Formula, Theory, "d_TS(Ti-N), breaking bond [Å]", "abs(ν_imag) at the TS, rigid slab [cm^-1]", net Bader charge of the adsorbate at the transition state [e], ZPE(TS) − ZPE(reactant state) [eV]
the reaction Ti(N(CH3)2)2Cl* → Ti(N(CH3)2)Cl* + N(CH3)2* on N/Ti-terminated TiN(100), rev-vdW-DF2, 3.41, 148, -0.58, -0.04